polar orthorhombic (Pca21) HfO2 with Sc on 6.25% of the cation sites and compensating vacancies on 1.56% of the O sites, (001) film at +3% biaxial strain, one quasi-random Hf30Sc2O63 cell, single domain, axis 1 the long one and 3 along the polarization as counted from fluorite | DFT (r2SCAN) (remark: not checked against measurements) | C$_{44}$ 78 GPa | C$_{55}$ 32 GPa | C$_{66}$ 81 GPa
gaseous InCl3, name: indium trichloride | ωB97X-D3(BJ) | Hirshfeld charge of the indium atom 0.67 e | partial charge per Cl atom (Hirshfeld) -0.22 e
gas-phase dissociative electron attachment e⁻ + Hmmp → CH3OCHC(CH3)2OH + H⁻, parent molecule: 1-methoxy-2-methyl-2-propanol | ωB97M-V//ωB97X-D3(BJ) (remark: not checked against measurements) | 0 K thermochemical threshold energy 3.30 eV
low-density amorphous InGaZnO$_{4}$ (5.24 g/cm³) with one O atom replaced by F, oxygen position formerly bound to gallium (1.82 Å), zinc (1.90 Å) and indium (2.11 Å) | hybrid DFT (HSE06) (remark: a learned potential made the glass; not checked against measurements; one site in one model) | energy change on filling the oxygen vacancy from ½F$_{2}$ (charge 0 before and +1 after, Fermi level at the conduction band edge, negative if favourable) -4.09 eV | energy change on filling the oxygen vacancy from ½F$_{2}$ (charge +2 before and +1 after, Fermi level at the conduction band edge, negative if favourable) -5.05 eV
4H-SiC (#186), aluminum substitutional on silicon ($\mathrm{Al_{Si}}$), 4H polytype, charge 0, spin 1/2, on the hexagonal site of Si, about C1 symmetry, nucleus: Al with 4 C at 1.97 to 2.01 Å, part of the defect, 2.01 Å from the atom with the most spin | DD-PBE0 on HSE06 geometries (remark: the cell is far too small for this state; sensitive to the k-mesh; rough, as it's sensitive to the k-mesh; the isotropic part lacks core polarization) | isotropic hyperfine parameter a for ²⁷Al -14.8 MHz | ²⁷Al anisotropic hyperfine constant b (A∥ = a + 2b) 3.85 MHz
Ag adatom on free-standing 1H-WS$_{2}$ monolayer with a W monovacancy | RPBE on r2SCAN+rVV10 geometries (remark: the same calculation in r2SCAN+rVV10 missed its lab check) | E$_{bind}$ at the most favourable binding site, free-atom reference, positive when bound 1.89 eV | penetration transition-state energy vs. free atom -1.87 eV | energy of the most strongly bound site measured from the adatom state on the pristine sheet -1.85 eV | transition-state energy of through-layer migration, adatom on the pristine layer as reference -1.83 eV
transition state for the gas-phase silylation reaction IrCl(CO)$_{3}$ + SiH$_{4}$ → Ir(SiH$_{3}$)(CO)$_{3}$ + HCl, step 1 of 2 along the singlet reaction coordinate | ωB97X-D3(BJ) | r_Ir–Cl (bond cleaved in the reaction) 2.42 Å | Ir–Cl Mayer BO (bond cleaved in the reaction) 0.65 | r_H–Si (bond cleaved in the reaction) 1.62 Å | H–Si Mayer BO (bond cleaved in the reaction) 0.70 | Ir-Si bond distance (bond that forms during the reaction) 2.59 Å | Mayer bond order for the iridium–silicon bond established in the course of the reaction 0.39
monoclinic HfO$_{2}$($\bar{1}$11) hydroxylated to 2.3 bridged and 2.3 terminal OH groups/nm², C atom (bonded to 3 H and C) of intact adsorbed MeCHO, adsorbed at a surface density of 0.76 × 10¹⁴ per cm² | HSE06 ΔSCF on r2SCAN+rVV10 geometries (remark: its lab check passed, but had no case like this; a bond of the surface opens) | C 1s XPS binding energy referred to the vacuum level of the surface before adsorption and calibrated to a single measured peak 289.61 eV